First-principles data

* orthorhombic Zn₂MnO₃ (Cmc2₁): HSE06+D3 total magnetic moment per atom 0.00 Bohr magnetons per atom
* orthorhombic Ni₄Ta₂O₉ (Pbcn): r2SCAN+U total magnetic moment per atom 0.00 Bohr magnetons per atom
* rhombohedral ordered Sn₀.₂Ge₀.₈Te (R3m): r2SCAN+rVV10 total magnetic moment per atom 0.00 Bohr magnetons per atom
* Mn2GeO6 (P42/mnm): HSE06 hybrid DFT total magnetic moment per atom 0.00 Bohr magnetons per atom
* cubic Os₂TaIn (Fm3̄m): r2SCAN+rVV10 total magnetic moment per atom 0.00 Bohr magnetons per atom
* BeSn(BO3)2 (R-3): HSE06 hybrid DFT total magnetic moment per atom 0.00 Bohr magnetons per atom
* trigonal Cs₃Au₇In₁₀ (P3̄m1): r2SCAN meta-GGA total magnetic moment per atom 0.00 Bohr magnetons per atom
* Sc3Al5O12 (R3): HSE06 hybrid DFT total magnetic moment per atom 0.00 Bohr magnetons per atom